Simulation summary

ZnReF6 in R-3, O substituting for F, 16.7% O | SCAN | net spin magnetisation per cell: 2 μ_B | maximum local spin moment: 1.604 μ_B
Al4 Ga1 In1 Sb6 in No. 1, neutral V_Sb defect (site 5 of 6), 24-atom cell | GGA-PBEsol (remark: doubtful) | net spin magnetisation per cell: 0.001 μ_B | maximum local spin moment: 0.000 μ_B
Ag1 F6 Sn1 Tl1 in No. 149, neutral Tl_i defect, 27-atom cell | r2SCAN meta-GGA | net spin magnetisation per cell: 0.999 μ_B | maximum local spin moment: 0.200 μ_B
Ba3 Cr2 S6 in No. 167, neutral V_Ba defect, 44-atom cell | r²SCAN+rVV10 (remark: not the ground state) | net spin magnetisation per cell: 22 μ_B | maximum local spin moment: 2.903 μ_B
C2 Ca1 Mn1 O6 in No. 148, La_Ca defect, 1 in 4 | mBEEF | net spin magnetisation per cell: 19 μ_B | maximum local spin moment: 4.539 μ_B
ordered W0.25Mo0.75Se2 in No. 187, Sb_W defect, 1 in 4 | M06-SX | net spin magnetisation per cell: 1 μ_B | maximum local spin moment: 0.255 μ_B
K1 Na1 Pd1 S2 in No. 36, neutral V_Pd defect, 50-atom cell | r²SCAN+D3(BJ) (remark: doubtful) | net spin magnetisation per cell: 1.999 μ_B
Br1 Cs1 O4 in No. 141, neutral V_Br defect, 24-atom cell | DSH (remark: doubtful: the run may have ended in a false, metastable or unconverged electronic or spin state) | net spin magnetisation per cell: 3 μ_B | maximum local spin moment: 0.563 μ_B